{"compound": "PoGa2Se4", "space_group": "I4/m", "method": "LDA", "incompressibility [GPa]": 27}
{"compound": "SrPbHf2O6", "space_group": "Imm2", "method": "r2SCAN", "incompressibility [GPa]": 172}
{"compound": "Cd5HgSTe5", "space_group": "P3m1", "method": "PBEsol", "incompressibility [GPa]": 43}
{"compound": "NaAsTe2", "space_group": "R-3m", "method": "PET-OMat-S (machine-learned potential)", "incompressibility [GPa]": 31}
{"compound": "Sn3Ge3SeSTe4", "space_group": "Cm", "method": "PBEsol", "incompressibility [GPa]": 40}
{"compound": "BaAsF", "space_group": "Cmcm", "method": "PET-MAD-S 1.6 (machine-learned potential)", "incompressibility [GPa]": 45}
{"compound": "ZrSn3Te8", "space_group": "P2/m", "method": "rVV10", "incompressibility [GPa]": 32}
{"compound": "InGaAl2Sb4", "space_group": "Cm", "method": "HSE06", "incompressibility [GPa]": 52}
{"compound": "V4WC4", "space_group": "I4/m", "method": "GFN1-xTB (tight binding)", "incompressibility [GPa]": 210}
{"compound": "Li2ZnBr4", "space_group": "I-4", "method": "PBEsol", "incompressibility [GPa]": 14}
{"compound": "V2WGe2Si4", "space_group": "C222", "method": "PET-MAD-S 1.6 (machine-learned potential)", "incompressibility [GPa]": 175}
{"compound": "In4AlPSb4", "space_group": "R3m", "method": "PET-OMat-S (machine-learned potential)", "incompressibility [GPa]": 42}